First-principles data

cubic Mo₃Si (Pm3̄n), interstitial Ar (Arᵢ) diffusion
functional: r²SCAN + harmonic transition-state theory
remark: not checked against measurements; the small cell strains the interstitial, raising its energy; most of the impurity would be trapped at vacancies, so a measured diffusivity would be lower
log₁₀[D(100 °C)/(m² s⁻¹)]: -11.4
log₁₀[D(400 °C)/(m² s⁻¹)]: -9.3
log₁₀[D(800 °C)/(m² s⁻¹)]: -8.3
apparent activation energy of the diffusion coefficient at 400 °C: 0.35 eV
log10 of the diffusion pre-exponential factor D_0 (m²/s) at 400 °C: -6.7

cubic GaSb (F4̄3m), Si_Sb substitutional defect at a 90° Shockley partial with Ga core, Burgers vector 1/6⟨112⟩, line along ⟨110⟩, glide plane (111), core structure: glide set, with the double-period reconstruction, one defect per 17.3 Å of line
functional: HSE06 on r²SCAN geometries
remark: the same calculation in r2SCAN missed its lab check in Si; includes the potential of a charged line, which depends on the cell; an electronic state is unsure
binding energy to the dislocation (positive = attractive) at a Fermi level 0.1 eV above the VBM: 0.22 eV
binding energy to the dislocation (positive = attractive) at a Fermi level 0.68 eV above the VBM: -0.24 eV

clean Rh(111), band of the C-H stretch of CH3 bonded to two Rh (the higher in wavenumber of 2 such; one mode per cell) at the reacting site after the step AlMe3 → AlMe2* + Me*, simulation cell of 1.0 nm²
functional: rev-vdW-DF2
remark: not checked against measurements; the product may have lower forms
absolute IR intensity A per cell (E-field perpendicular to the surface): 3.3 km/mol

alpha-Al₂O₃ (R3̄c), native Al interstitial, charge state +1, C3 symmetry
functional: r2SCAN meta-GGA
mean Al–O distance (defect Al to 3 O neighbours): 1.945 angstrom
net spin magnetic moment: 0 μB